With GGA-PBEsol, we obtain for Ba₂ScAsO₆ in No. 225 a V/N of 12.6 Å3/atom.
With GGA-PBEsol, we obtain for Ba₂Sr₂Mg₄Si₃Ge in No. 107 a V/N of 26.4 Å3/atom.